DFT results

reaction Rh(C2H4)2(acac)* → Rh(C2H4)2* + acac* on Rh(111) precovered with 6.4 CH3 per nm², 1.57 nm² cell, acac: acetylacetonate by r²SCAN+rVV10//rev-vdW-DF2 (remark: the same calculation in rev-vdW-DF2 missed its lab check on clean surfaces' barriers; the barrier may be too high, as the path starts above the reactants' lowest state; the saddle is mainly another motion than the bond's breaking; the slab's lower magnetic state isn't used) => intrinsic activation energy of the surface step, from the adsorbed reactant 1.41 eV, saddle-point energy with respect to the gaseous reactant 0.37 eV